Ti<sub>2</sub>SiGe (Pmmm, No. 47) by TPSS → density of states within about 0.2 eV of the Fermi level 0.589 states/eV per atom, mean Fermi velocity 3.752 10⁵ m/s
TaWS<sub>3</sub>Se (P3m1, No. 156), +1% isotropic strain within the (0001) plane by PBE+D3(BJ) → density of states within about 0.2 eV of the Fermi level 0.422 states/eV per atom, energy relative to the unstrained cell 2.758 meV/atom, mean in-plane stress, positive in tension 2.495 GPa